First-principles data

| formula | system | functional | remark | total energy of the corresponding bulk phase relative to the bulk m-phase (P21/c) [meV per cation] |
|---|---|---|---|---|
| freestanding (001)-oriented HfO2 thin film 6 cation layers thick, cut from the ferroelectric orthorhombic Pca2_1 phase | polar axis: c, substitution: O → NH, number per face per cell: 2, cell area: 26 Å², face labels: by as-cut polarization | LDA on r²SCAN+rVV10 geometries | not checked against measurements | 48.6 |
| freestanding (011)-oriented Hf0.5Zr0.5O2 thin film 8 cation layers thick, cut from the ferroelectric orthorhombic Pca2_1 phase | clean slab, polar axis along c, alternating Hf/Zr layers, in-plane lattice constants optimized, areas and face polarity labels taken from the as-cut slab | r²SCAN+rVV10 | not checked against measurements | 38.7 |
| a free-standing (011) film of 3 cation layers cut from antipolar orthorhombic (Pbca) ZrO2 | indexed on a 10.1 × 5.3 × 5.1 Å cell, bare | r²SCAN on r²SCAN+rVV10 geometries | not checked against measurements | 39.8 |